According to r²SCAN, Mn2CsSbBr2 (P222) has a theoretical least direct gap of 0.82 eV.